Co2AlSi (P4/mmm)
functional: r2SCAN+rVV10
calculated bandgap energy: 0.00 eV

MgHfPtZn (F-43m), at 10 GPa
functional: LAK
average DOS within approximately ±0.2 eV of the Fermi level: 0.375 states/eV per atom
⟨vF⟩: 4.424 10⁵ m/s

Zn2FeH6 (Fm-3m)
functional: PBEsol
G_Hill: 34.46 GPa
E_Hill: 93.55 GPa
elastic constant C11: 159.3 GPa
elastic constant C12: 84.18 GPa
elastic constant C44: 32.54 GPa

NbIrPb (F-43m)
functional: r2SCAN
G_Hill: 60.41 GPa
E_Hill: 162.3 GPa
elastic constant C11: 254.6 GPa
elastic constant C12: 132.3 GPa
elastic constant C44: 59.94 GPa